Calculated properties

With r2SCAN+D3(BJ)-ATM, we obtain for IrTi<sub>5</sub> (Cmmm, No. 65) a mean atomic volume of 15.8 Å3/atom.

With r2SCAN, we obtain for Pd<sub>2</sub>UGe<sub>2</sub> (I4/mmm, No. 139) a ΔH<sub>f</sub> of -0.60 eV per atom.

Calculations on Mg3Ru2In2 (R-3m) with LDA yield an average DOS within approximately ±0.2 eV of the Fermi level of 0.362 states/eV per atom.

Calculations on Ag<sub>2</sub>Ni<sub>3</sub>Co (P3m1, No. 156) with PBEsol yield a calculated E<sub>gap</sub> of 0.00 eV.

Calculations on TaCu3 (P-6m2) with r2SCAN yield a second-order elastic constant C<sub>13</sub> of 108.1 GPa, a second-order elastic constant C<sub>33</sub> of 257.2 GPa, a second-order elastic constant C<sub>44</sub> of 51.20 GPa, a VRH Poisson's ratio of 0.387, a longitudinal sound speed in the polycrystalline material of 4.241 km s⁻¹ and a transverse elastic wave velocity in the polycrystal of 1.821 km s⁻¹.

With HSE06, we obtain for Ir<sub>3</sub>MoSi<sub>5</sub> (P3m1, No. 156) a mean atomic volume of 15.6 Å3/atom.

With PBEsol+D3(BJ), we obtain for BaAu2Si (R3m) an average DOS within approximately ±0.2 eV of the Fermi level of 0.531 states/eV per atom and an average v<sub>F</sub> of 5.194 10⁵ m/s.

Calculations on Mn<sub>2</sub>C (Pnnm, No. 58) with CHGNet 0.3.0 (machine-learned potential) yield a mean atomic volume of 9.9 Å3/atom.

Calculations on ZnMg<sub>2</sub>Se<sub>2</sub>Te (I-4m2, No. 119) with PBEsol yield a second-order elastic constant C<sub>33</sub> of 62.93 GPa, a second-order elastic constant C<sub>44</sub> of 18.81 GPa, a VRH Poisson's ratio of 0.354, a longitudinal sound speed in the polycrystalline material of 4.103 km s⁻¹, a transverse elastic wave velocity in the polycrystal of 1.953 km s⁻¹ and a Debye temperature Θ<sub>D</sub> from the average sound velocity of 217.9 K.

Calculations on MoVPt2S8 (P2) with rev-vdW-DF2 yield an average DOS within approximately ±0.4 eV of the Fermi level of 0.381 states/eV per atom, a spin polarisation near the Fermi level of -11.96 % and a largest on-site spin moment of 0.495 μB.

Calculations on PdNi<sub>5</sub>Ge<sub>3</sub> (Amm2, No. 38) with SCAN+rVV10 yield an average DOS within approximately ±0.2 eV of the Fermi level of 0.279 states/eV per atom.

With MACE-MPA-0+D3(BJ) (machine-learned potential), we obtain for Na2SeCl2Br4 (I4/m) (remark: without LO-TO splitting) a top zone-centre optical mode of 261 cm^-1.